Simulation summary

| Formula | Symmetry | Theory | net spin moment [μB per atom] |
|---|---|---|---|
| Li2Mn2GeO5 | Pnma | r2SCAN meta-GGA | 0.00 |